We ran r2SCAN on In₁₂AgCa₃ in P4/mmm and found that its states at the Fermi level is 0.43 per eV per atom.
We ran r2SCAN on AuV₄GeC₂ in P6̄m2 and found that its states at the Fermi level is 0.65 per eV per atom.
We ran r2SCAN on Mo₂C in Pnnm and found that its states at the Fermi level is 0.56 per eV per atom.
We ran r2SCAN on Pt₂RhCoLa₆ in R3 and found that its states at the Fermi level is 0.81 per eV per atom.
When Th2Al in I4/mcm is calculated with r2SCAN, the states at the Fermi level is 0.95 per eV per atom.
We ran r2SCAN on PtPdMgSc in P4mm and found that its states at the Fermi level is 0.44 per eV per atom.
We ran r²SCAN+rVV10 on AgCe₂Br₈ in C2/m and found that its states at the Fermi level is 0.91 per eV per atom.
We ran r2SCAN on AlZnNi₃Y in P2/m and found that its states at the Fermi level is 0.58 per eV per atom.
When Ti₂HfTe₄ in C2/m is calculated with r²SCAN+rVV10, the states at the Fermi level is 0.40 per eV per atom.
We ran r2SCAN on Sn₂Rh₄Sr in P4₂/mnm and found that its states at the Fermi level is 0.45 per eV per atom.
When PtZr₃O in Cmcm is calculated with r2SCAN, the states at the Fermi level is 0.52 per eV per atom.
We ran r2SCAN on InPt₂Y in P6₃/mmc and found that its states at the Fermi level is 0.56 per eV per atom.